Calculated properties

Formula; Case; Theory; Remark; Energy of the transition state relative to the gas-phase reactant [eV]
dissociation of adsorbed HCHO into HCO* and H* on Ru(0001) bearing 1.3 2,3-dimethyl-1,3-butadiene per nm²; 1.59 nm² cell, dmbd: 2,3-dimethylbutadiene; RPBE//rev-vdW-DF2; any barrier to entering the layer is left out; -0.38
the reaction IrF6* → IrF5* + F* on Ir(211) precovered with 11.0 F per nm²; 1.09 nm² cell; optB88-vdW//rev-vdW-DF2; "the same calculation in rev-vdW-DF2 missed its lab check on clean surfaces' barriers; the barrier may be too high, as the path starts above the reactants' lowest state; the layer rearranges into a higher form than its reference, and a lower one may exist; a lower path, on which other bonds change too, may exist"; 0.26
the reaction Mo(CH2CHCH2)Cp(CO)2* → MoCp(CO)2* + CH2CHCH2* on Mo(321); -; r2SCAN+rVV10//rev-vdW-DF2; "the same calculation in rev-vdW-DF2 missed its lab check; DFT didn't follow the whole path"; -5.72
HCOOH* → HCOO* + H* on Rh(111) precovered with 3.0 CH2CHCH2/nm²; lateral cell area: 1.01 nm²; rev-vdW-DF2; "this method missed its lab check on clean surfaces' barriers; any barrier to entering the layer is left out"; -0.43